Computed values

When the (001) surface of Rh2CrSn (space group I4/mmm) (ending in half a plane of CrSn over 2 Rh) is calculated with r2SCAN, the work function is 4.2 eV. We ran r2SCAN on the (01-12) surface of CeMg2Ni9 (space group R-3m) (ending in 3 Ni over Mg) and found that its work function is 4.3 eV. When the (100) surface of RuIrPdPt intermetallic (space group P4mm) (top layer RuPd, then IrPt) is calculated with r2SCAN, the work function is 4.5 eV. We ran r2SCAN on the (20-1) surface of vanadium telluride (V3Te4) (space group C2/m) (top layer Te, then VTe) and found that its work function is 4.9 eV. When Cu2C3S3 (100) (space group P-1) (top layer S, then Cu) is calculated with r2SCAN, the work function is 5.5 eV. When Heusler SnFeRu2 (111) (top layer Sn, then Ru) is calculated with r2SCAN, the work function is 4.8 eV. We ran r2SCAN on the (100) surface of zirconium titanium nitride (ZrTi4N) (space group C2/c) (top layer a half-occupied layer of Zr, then Ti) and found that its work function is 3.6 eV. We ran r2SCAN on the (100) surface of gadolinium nickel antimonide (GdNiSb2) (space group P4/nmm) (top layer GdNiSb2, then GdNiSb2) and found that its work function is 4.0 eV. We ran r2SCAN on the (110) surface of yttrium iron silicide (Y2Fe3Si5) (space group P4/mnc) (top layer a half-occupied layer of Y, then Fe) and found that its work function is 3.2 eV. We ran r2SCAN on the (103) surface of strontium gold aluminum silicide (SrAu4Al8Si) (space group P4mm) (top layer a half-occupied layer of Al, then Al and Au) and found that its work function is 3.9 eV. When the (10-12) surface of SrHgSn (space group P63mc) (ending in half a plane of Hg over Sn and 2 Sr) is calculated with r2SCAN, the work function is 3.3 eV. When the (001) surface of Fe2MnAl (space group I4mm) (ending in 2 Fe over MnAl) is calculated with r2SCAN, the work function is 4.6 eV. We ran r2SCAN on the (101) surface of yttrium hafnium nitride (Y4HfN5) (space group I4) (top layer N, then Y and N) and found that its work function is 2.7 eV. We ran r2SCAN on the (01-15) surface of zirconium ruthenium antimonide (Zr2Ru3Sb2) (space group R3m) (top layer Zr, then Ru and Sb) and found that its work function is 3.4 eV. When the (100) surface of hafnium cobalt silicide (Hf2Co3Si4) (space group Pbcn) (top layer Co, then Si) is calculated with r2SCAN, the work function is 4.3 eV. When the (101) surface of ErTiSi (space group P4/nmm) (ending in Er over Er) is calculated with r2SCAN, the work function is 3.2 eV. We ran r2SCAN on Zr3SiC (010) (space group Cmcm) (top layer 2 Zr, then Zr) and found that its work function is 3.6 eV. We ran r2SCAN on Cu3Au-type Cu3Pt (111) (top layer Cu3Pt, then Cu3Pt) and found that its work function is 5.0 eV. When Al2Pt2PdZr3Mg (011) (space group Amm2) (top layer Mg, then ZrAl) is calculated with r2SCAN, the work function is 3.4 eV. We ran r2SCAN on NiAs-type CrTe (0001) (top layer a half-occupied layer of Te, then Cr) and found that its work function is 4.9 eV. We ran r2SCAN on Ruddlesden–Popper Ru2Sr3O7 (110) (space group Ccce) (top layer O (out of SrO2), then SrO (out of SrO2) and O) and found that its work function is 3.7 eV. We ran r2SCAN on L21 InMnNi2 (100) (top layer MnIn, then 2 Ni) and found that its work function is 4.2 eV. When body-centered cubic V (211) (top layer V, then V) is calculated with r2SCAN, the work function is 3.9 eV. When V (Im-3m) is measured, the work function is 4.1 eV. When the (10-11) surface of Mg5Pd2 intermetallic (space group P63/mmc) (top layer a half-occupied layer of Mg, then Mg and 2 Pd) is calculated with r2SCAN, the work function is 3.6 eV.